Calculated properties

A (0001) slab of Y<sub>2</sub>O<sub>3</sub> (space group #167) (5.0 Å slab) was studied in DFT-PBEsol, where its ionization potential equals 3.41 eV. LiMgN (space group #62) was studied in MACE-MPA-0+D3(BJ) (machine-learned potential), where its volume equals 10.1 Å³ per atom. ordered Sn<sub>0.5</sub>Ge<sub>0.5</sub>O<sub>2</sub> (space group #113) was studied in DFT-PBEsol, where its lattice constant a equals 4.599 Å and its lattice constant c equals 6.117 Å. GaAlO<sub>3</sub> (space group #155) was studied in PBE+D3(BJ), where its formation energy equals -2.48 eV per atom.